When W3GeSi5 (space group Cm) is calculated with DFT (PBEsol), the a is 12.05 Å, the b lattice parameter is 4.556 Å, the length of lattice vector c is 4.550 Å, the mass density is 10.35 g/cm3, the avg. NN distance r_NN is 2.596 Å and the β (conventional cell) is 100.8 °.